First-principles data

Compound, System, Functional, Remark, Result
porous organosilica glass (SiCOH) with Me/Si = 2/3 (simulation cell: Si27C18O45H54), "one Ar atom, at the bottleneck of one simulation cell, centered 2.81 Å from the nearest atom of the unperturbed glass, shortest guest–host contact Ar···H 2.88 Å", r²SCAN on r²SCAN+rVV10 geometries, "not checked against measurements; the glass is a bond-switching model; the top is approximate, as no saddle converged", "overall permeation barrier along the optimal minimum-energy path (MEP) through the glass, referenced to the isolated gas species -0.01 eV; migration energy E_m (deepest site to the peak of the lowest-barrier path across the glass) 0.04 eV"
7 at.% F-doped silica glass (SiOF) modeled as Si36F8O68, "one triplet O2 molecule, at the bottleneck of one simulation cell, centered 2.51 Å from the nearest atom of the unperturbed glass, shortest guest–host contact O···F 2.64 Å", rev-vdW-DF2 on r²SCAN+rVV10 geometries, not checked against measurements; the glass is a bond-switching model; the search can miss sites where the gas takes an electron or reacts, "overall permeation barrier along the optimal minimum-energy path (MEP) through the glass, referenced to the isolated gas species 0.16 eV; migration energy E_m (deepest site to the peak of the lowest-barrier path across the glass) 0.38 eV"
a-Al3O3N, "one H2 molecule, at the migration bottleneck of one glass model, inside a ring with 5 Al, 1 N and 4 O members, centred 1.87 Å from the nearest atom before gas insertion, tightest contact 2.02 Å from guest H to host O", r²SCAN+rVV10, "not checked against measurements; a learned potential made the glass; bonds of the glass change; for the intact gas, which may also react with the glass", "overall permeation barrier along the optimal minimum-energy path (MEP) through the glass, referenced to the isolated gas species 1.70 eV; migration energy E_m (deepest site to the peak of the lowest-barrier path across the glass) 1.12 eV; zero-point vibrational energy correction to the permeation barrier height 0.17 eV"
low-density non-crystalline SiO2, one HCl molecule, r²SCAN on r²SCAN+rVV10 geometries, "not checked against measurements; the glass is a bond-switching model; in some cells the top is approximate, as no saddle converged", "median activation energy of permeability for 5 model cells (peak of the lowest-barrier path across the glass, gas-phase reference) 0.14 eV; median E_a for diffusion (highest transition state on the easiest route through the glass vs. the most stable site, n = 5 cells) 0.35 eV"
BPSG dielectric containing three boron and two phosphorus atoms per 14 silicon atoms (represented by Si28B6P4O75), "one H2O molecule, at the limiting constriction of one cell, ringed by 6 Si, 3 B, 1 P and 10 O atoms, centre 1.98 Å from the nearest atom of the unperturbed matrix, nearest contact H–O at 1.77 Å", rev-vdW-DF2 on r²SCAN+rVV10 geometries, not checked against measurements; the glass is a bond-switching model, "overall permeation barrier along the optimal minimum-energy path (MEP) through the glass, referenced to the isolated gas species 0.15 eV; migration energy E_m (deepest site to the peak of the lowest-barrier path across the glass) 0.69 eV"
a-Si:H supercell of composition H12Si108 (hydrogen atomic fraction 10%), one CH4 molecule, r²SCAN+rVV10, "not checked against measurements; a learned potential made the glass; in some cells a lower path may be missing, or what the saddle joins is unconfirmed, or the barrier is only a lower bound for its path, or one of the path's saddles is unconfirmed, so the barrier may be too low", "median activation energy of permeability for 5 model cells (peak of the lowest-barrier path across the glass, gas-phase reference) 4.84 eV; ZPE-corrected permeation barrier (highest point on the lowest-barrier path through the glass, relative to the free gas, median of 5 cells) 4.81 eV; median E_a for diffusion (highest transition state on the easiest route through the glass vs. the most stable site, n = 5 cells) 5.16 eV; zero-point-corrected migration barrier (maximum along the most favorable pathway through the glass, referenced to the deepest site, median of 5 simulation cells) 5.08 eV"
a-Si4O5N2, one N2 molecule, rev-vdW-DF2 on r²SCAN+rVV10 geometries, not checked against measurements; a learned potential made the glass, "median activation energy of permeability for 5 model cells (peak of the lowest-barrier path across the glass, gas-phase reference) 1.75 eV; median E_a for diffusion (highest transition state on the easiest route through the glass vs. the most stable site, n = 5 cells) 1.99 eV"
PSG with a cation fraction P/(P + Si) of 1/9 (model Si32P4O74), "one N2 molecule, at the migration bottleneck of one glass model, inside a ring with 6 Si, 1 P and 7 O members, centred 1.99 Å from the nearest atom before gas insertion, tightest contact 2.55 Å from guest N to host O", r²SCAN+rVV10, not checked against measurements; the glass is a bond-switching model, "overall permeation barrier along the optimal minimum-energy path (MEP) through the glass, referenced to the isolated gas species 1.16 eV; migration energy E_m (deepest site to the peak of the lowest-barrier path across the glass) 1.43 eV; zero-point vibrational energy correction to the permeation barrier height 0.05 eV"